DFT results

1. conversion of surface-bound cyclo[C(CHCH$_{3}$)CHCHCHCH] to cyclo[C(CHCH$_{2}$)CHCHCHCH] by O adatoms, with OH* as co-product, on Mo(110): harmonic transition-state theory on RPBE//rev-vdW-DF2 base-10 logarithm of the per-site forward rate constant in s⁻¹ at 200 °C and unit coverages 1.4, base-10 logarithm of the per-site forward rate constant in s⁻¹ at 300 °C and unit coverages 3.4, base-10 logarithm of the per-site forward rate constant in s⁻¹ at 400 °C and unit coverages 4.8, log10 of the reverse rate coefficient in s⁻¹ per surface site at 300 °C, for unit coverages of the reacting species 7.6
2. H-transfer step from adsorbed HCOO to the Rh(211) surface, HCOO* → CO$_{2}$* + H*: harmonic transition-state theory on optB88-vdW//rev-vdW-DF2 (remark: the same calculation in rev-vdW-DF2 missed its lab check on barriers) base-10 logarithm of the forward reaction rate constant in s⁻¹ at 200 °C 1.6, base-10 logarithm of the forward reaction rate constant in s⁻¹ at 300 °C 3.5, base-10 logarithm of the forward reaction rate constant in s⁻¹ at 400 °C 4.9, log10 of the reverse rate coefficient in s⁻¹ per surface site at 300 °C, for unit coverages of the reacting species 4.3
3. N-transfer step from adsorbed N$_{2}$O to the Co(0001) surface, N$_{2}$O* → NO* + N*: harmonic transition-state theory on rev-vdW-DF2 (remark: this method missed its lab check on barriers) base-10 logarithm of the forward reaction rate constant in s⁻¹ at 200 °C 9.4, base-10 logarithm of the forward reaction rate constant in s⁻¹ at 300 °C 10.0, base-10 logarithm of the forward reaction rate constant in s⁻¹ at 400 °C 10.4, log10 of the reverse rate coefficient in s⁻¹ per surface site at 300 °C, for unit coverages of the reacting species -5.3, log₁₀ of the surface reaction probability per collision from the gas phase at 300 °C -0.1
4. reaction Al(N(CH3)2)2(CH3)* → Al(N(CH3)2)(CH3)* + N(CH3)2* on Al-terminated Al3Ti(110): harmonic transition-state theory on RPBE//rev-vdW-DF2 base-10 logarithm of the forward reaction rate constant in s⁻¹ at 200 °C 4.9, base-10 logarithm of the forward reaction rate constant in s⁻¹ at 300 °C 6.4, base-10 logarithm of the forward reaction rate constant in s⁻¹ at 400 °C 7.4, log10 of the reverse rate coefficient in s⁻¹ per surface site at 300 °C, for unit coverages of the reacting species 3.4, log₁₀ of the surface reaction probability per collision from the gas phase at 300 °C -5.2